First-principles data

initially clean Ru(0001) after adsorption of 1.3 N atoms per nm², reaction 1/2 N2(g) → N(surface), 0.76 nm² surface cell
functional: RPBE//r²SCAN+rVV10
remark: r2SCAN+rVV10 missed its lab check
mean reaction energy (from zero up to this coverage): -0.79 eV

AlN(10-10), with one OH on each top Al and one H on each top N, after replacing 6.5 OH per nm² by Cl, reaction OH(surface) + HCl(g) → Cl(surface) + H2O(g), 0.93 nm² surface cell
functional: HSE06//r²SCAN+rVV10
remark: not checked against measurements; the starting surface has a lower form
mean reaction energy (from zero up to this coverage): -0.03 eV
mean reaction energy (from 4.3 per nm² up to this coverage): 0.11 eV

initially bare Ir(111), after adsorbing 15.7 Cl per nm², reaction 1/2 Cl2(g) → Cl(surface), 0.76 nm² cell
functional: rev-vdW-DF2//r²SCAN+rVV10
remark: r2SCAN+rVV10 missed its lab check; a rebuilt layer, which a real surface needn't reach
mean reaction energy (from zero up to this coverage): -1.07 eV
mean reaction energy (from 11.8 per nm² up to this coverage): -0.38 eV

initially bare monoclinic HfO2(-111), after replacing 3.1 O per nm² by 2 Cl each, reaction O(surface) + 2 HCl(g) → 2 Cl(surface) + H2O(g), 1.31 nm² cell
functional: rev-vdW-DF2//r²SCAN+rVV10
remark: not checked against measurements
mean reaction energy (from zero up to this coverage): -1.53 eV
mean reaction energy (from 1.5 per nm² up to this coverage): -1.06 eV

rearranged variant of OH/a-Al2O3 after 5.4 Br-for-OH substitutions per nm², reaction OH(surface) + HBr(g) → Br(surface) + H2O(g), 1.11 nm² surface cell
functional: rev-vdW-DF2//r²SCAN+rVV10
remark: not checked against measurements; a rebuilt layer, which a real surface needn't reach; one patch of a glass that a learned potential made
mean reaction energy (from zero up to this coverage): 0.08 eV
mean reaction energy (from 3.6 per nm² up to this coverage): 0.40 eV

Si(111):H, one H on each top Si atom, after substituting Br for 7.8 H per nm², reaction H(surface) + HBr(g) → Br(surface) + H2(g), 1.15 nm² surface cell
functional: r²SCAN+rVV10
remark: this method missed its lab check on metals
mean reaction energy (from zero up to this coverage): -0.85 eV
mean reaction energy (from 5.2 per nm² up to this coverage): -0.75 eV

initially clean Mo(100) after adsorption of 5.1 N atoms per nm², reaction NH3(g) → N(surface) + 3/2 H2(g), 0.79 nm² surface cell
functional: RPBE//r²SCAN+rVV10
remark: r2SCAN+rVV10 missed its lab check; r2SCAN+rVV10's magnetism here may be an artefact
mean reaction energy (from zero up to this coverage): -1.33 eV

initially clean Al(110) after adsorption of 17.8 F atoms per nm², reaction HF(g) → F(surface) + 1/2 H2(g), 0.90 nm² surface cell
functional: rev-vdW-DF2//r²SCAN+rVV10
remark: r2SCAN+rVV10 missed its lab check; a rebuilt layer, which a real surface needn't reach
mean reaction energy (from zero up to this coverage): -1.90 eV

rearranged bare (010)-oriented beta-Ga2O3 surface that has adsorbed 15.3 × 10¹⁴ HF molecules/cm², reaction HF(g) → HF(surface, split or whole), 1.37 nm² surface cell
functional: rev-vdW-DF2//r²SCAN+rVV10
remark: not checked against measurements; a rebuilt layer, which a real surface needn't reach
mean reaction energy (from zero up to this coverage): -1.23 eV
mean reaction energy (from 10.2 per nm² up to this coverage): -0.74 eV

initially clean Cu(110) after adsorption of 11.2 I atoms per nm², reaction I(g) → I(surface), 0.72 nm² surface cell
functional: rev-vdW-DF2//r²SCAN+rVV10
remark: r2SCAN+rVV10 missed its lab check; a rebuilt layer, which a real surface needn't reach
mean reaction energy (from zero up to this coverage): -2.31 eV

initially clean Pt(111) after adsorption of 11.2 Cl atoms per nm², reaction Cl(g) → Cl(surface), 0.80 nm² surface cell
functional: r²SCAN+rVV10
remark: this method missed its lab check; a rebuilt layer, which a real surface needn't reach; r2SCAN+rVV10's magnetism here may be an artefact
mean reaction energy (from zero up to this coverage): -2.62 eV

rearranged NH2/NH-terminated amorphous Si3N4 after replacement of 0.9 NH2/nm² with Br, reaction NH2(surface) + 1/2 Br2(g) → Br(surface) + 1/2 N2(g) + H2(g), 1.16 nm² surface cell
functional: HSE06//r²SCAN+rVV10
remark: not checked against measurements; its edge-sharing tetrahedra may be unusually reactive; one patch of a glass that a learned potential made
mean reaction energy (from zero up to this coverage): 0.10 eV

OH/4H-SiC(0001) (one adsorbate on each top Si) after OH → F substitution at 3.1 nm⁻², reaction OH(surface) + HF(g) → F(surface) + H2O(g), 0.98 nm² surface cell
functional: rev-vdW-DF2//r²SCAN+rVV10
remark: r2SCAN+rVV10 missed its lab check on metals; on the hexagonally stacked one of this polytype's two terraces; the starting surface has a lower form
mean reaction energy (from zero up to this coverage): -0.20 eV
mean reaction energy (from 1.0 per nm² up to this coverage): -0.24 eV

rearranged configuration of F-bearing a-SiO2 after F-for-O substitution (2.8 O nm⁻², 2 F per O), reaction O(surface) + 2 HF(g) → 2 F(surface) + H2O(g), 1.45 nm² surface cell
functional: HSE06//r²SCAN+rVV10
remark: not checked against measurements; one patch of a glass that a learned potential made
mean reaction energy (from zero up to this coverage): -0.94 eV
mean reaction energy (from 2.1 per nm² up to this coverage): -0.66 eV

fluorinated ZrO2(-111) (monoclinic, rearranged, with F) + 6.0 adsorbed HF per nm², reaction HF(g) → HF(surface, split or whole), 1.33 nm² surface cell
functional: r²SCAN+rVV10
remark: not checked against measurements; a rebuilt layer, which a real surface needn't reach
mean reaction energy (from zero up to this coverage): -1.13 eV
mean reaction energy (from 4.5 per nm² up to this coverage): -1.31 eV

Cl-substituted anatase TiO2(101), with 3.4 O/nm² of the initially bare surface replaced by 2 Cl per O, reaction O(surface) + Cl2(g) → 2 Cl(surface) + 1/2 O2(g), 1.16 nm² surface cell
functional: r²SCAN+rVV10
remark: not checked against measurements
mean reaction energy (from zero up to this coverage): -0.37 eV